Calculated properties

[DFT (r2SCAN)] CsCl-type ScRu, (310) surface: work function = 3.53 eV
[DFT (r2SCAN)] rutile GeO2, Ag interstitial (Ag_{i}): change in cell volume induced by one extra silver atom = 31.5 Å^3, total magnetic moment of the cell with one extra Ag atom relative to the pristine cell = 0.00 μB
[DD-RSH-CAM with spin-orbit coupling] Ca2SiSe4 (space group Pnma): calculated difference between the lowest direct and fundamental band gaps (E_dir − Eg) in DD-RSH-CAM = 0.00 eV
[HSE06, as a correction to r2SCAN+rVV10] Ni2V2O7 (space group C2/m, monoclinic), (021) surface (remark: about 0.8 eV less on a face of like energy): ionisation energy calculated with HSE06 = 8.66 eV, HSE06 electron affinity of the most stable surface = 5.47 eV
[hybrid DFT (HSE06)] KCuThSeS2 (space group Cmcm, orthorhombic): enthalpy of formation = -1.61 eV per atom
[hybrid DFT (HSE06)] Ag2MgGeTe4 (space group I-42m, tetragonal): calculated electronic band gap = 0.81 eV
[DFT (r2SCAN)] Ni3Ga4 (space group R-3m): bulk elastic modulus = 149 GPa
[r2SCANh] Ca2Sn2OsO4(SO4)5 (space group P1, triclinic) (remark: the magnetic order is undecided): max. atomic moment = 0.62 μB, saturation magnetization = 0.05 T, min(E_non-FM) − EFM = 0.0 meV per magnetic atom
[DFT (r2SCAN)] Rb2Ir3O8 (space group C2/m, monoclinic): volume = 16.1 Å³/atom
[DFT (r2SCAN)] CuAu-type NiPt: enthalpy of formation = -0.13 eV per atom; vs measured: Pt0.5Ni0.5 (alloy, Fm-3m): formation enthalpy = -9.264 kJ/mol, or -0.09601 eV/atom (298 K, solid solution, from solid Pt and Ni)
[hybrid DFT (HSE06)] Ag2HgSiTeSe3 (space group Cm, monoclinic): calculated electronic band gap = 0.81 eV
[DFT (r2SCAN)] Mo2SeS3 (space group Pnma), (001) surface: IP = 5.66 eV
[DFT (r2SCAN)] MnN (space group P4/mmm): enthalpy of formation = -0.49 eV per atom
[hybrid DFT (HSE06)] WTeS (space group Pnnm, orthorhombic): calculated electronic band gap = 1.15 eV
[DFT (r2SCAN)] Mn5Co3B32 (space group P2/m, monoclinic): calculated density = 4.60 g/cm³, formation energy ΔEcp relative to the most competing phases = 39 meV atom⁻¹, E_coh = 5.86 eV per atom, total density of states (TDOS) at EF = 0.18 per eV per atom
[DFT (r2SCAN)] Li2SiSe2S (space group Cmc21): volume = 21.8 Å³/atom